Simulation summary

Compound & Space group & Method & Bulk modulus [GPa] \\
\hline
YbNi4Zn & F-43m & MACE-MPA-0 (machine-learned potential) & 123 \\
EuZn2GaSi & I4mm & HSE06 hybrid DFT & 64 \\
Y2RuNiZn & Imm2 & DFT (PBEsol) & 106 \\
Hf2V3Ag & R-3m & DFT (PBEsol) & 162 \\
LiFeI4 & I-4 & PET-OMat-S (machine-learned potential) & 3 \\
CoNiCuSn2 & P3m1 & PET-OMat-S (machine-learned potential) & 121 \\
Pd5Al3 & Cmmm & r2SCAN meta-GGA & 177 \\
InAl2As2Bi & Pm & DFT-LDA & 57 \\